DFT results

Formula; Case; Functional; Remark; NQCC C_Q for ¹⁷O [MHz]; Electric-field-gradient (EFG) asymmetry η
amorphous InGaZnO4; "O atom (bonded to 3 In and 1 Zn; 3.55 Å from the defect) at an O vacancy (charge 0; the missing O was bonded to 1 In, 1 Ga and 1 Zn; nearest metals Zn at 1.6 Å, Ga at 1.9 Å, In at 1.9 Å, Ga at 2.6 Å and Ga at 3.0 Å)"; DFT (r2SCAN); "such values missed their lab check; a learned potential made the glass; the sign means little, as η is near 1"; 2.23; 0.99